Simulation summary

crystal & symmetry & system & functional & result \\
\hline
TaON & I41md & at 600 K & r2SCAN meta-GGA & median MFP of heat-carrying phonons 17 nm; median heat-carrier speed 2.8 km/s; median lifetime of heat-carrying phonons 4.9 ps \\
Rb2P2S6 & Immm & - & r2SCAN+rVV10 & rms vibrational amplitude of rubidium along a single axis at T = 0 K 0.057 Å; rms vibrational amplitude of phosphorus along a single axis at T = 0 K 0.053 Å; rms vibrational amplitude of sulfur along a single axis at T = 0 K 0.064 Å \\